At the r²SCAN on HSE06 geometries level, the (Fᵢ + In_{Ga}) complex in hexagonal gallium(III) nitride (charge 0, spin 1/2, about C1 symmetry, nucleus: Ga with 4 N at 1.90 to 1.93 Å, 1.9 Å from the atom with the most spin) (remark: this charge is never the stable one; the isotropic part lacks core polarization; in a test radical the isotropic part was over 25% off the all-electron value) shows a gallium-69 contact hyperfine constant of -110 MHz and a ⁶⁹Ga anisotropic hyperfine parameter b (A∥ = a + 2b) of 1.63 MHz. According to PBEsol on HSE06 geometries, the (V_{O} + In_{Ga}) complex in β-gallia (charge +1, spin 1/2, on the Ga site with 4 O at a mean 1.84 Å and the O site with 3 Ga at a mean 1.91 Å, about Cs symmetry, nucleus: Ga with 5 O at 1.90 to 2.03 Å, 3.31 Å from the atom with the most spin, mean of 2 alike) (remark: this charge is never the stable one; the isotropic part lacks core polarization) has a gallium-69 contact hyperfine constant of 83.6 MHz and a ⁶⁹Ga anisotropic hyperfine parameter b (A∥ = a + 2b) of 7.01 MHz.